Computed values

an isolated pair of neutral Re and Os atoms, lowest electronic state found, the interaction energy over the bare nuclei's repulsion
functional: scalar-relativistic r2SCAN
remark: not checked against measurements
screening function χ at an internuclear separation of 0.45 Å: 0.0412
screening function χ at an internuclear separation of 0.5 Å: 0.0322
screening function χ at an internuclear separation of 0.6 Å: 0.0195
screening function χ at an internuclear separation of 0.7 Å: 0.0123
screening function χ at an internuclear separation of 0.8 Å: 0.00801
screening function χ at an internuclear separation of 0.9 Å: 0.00525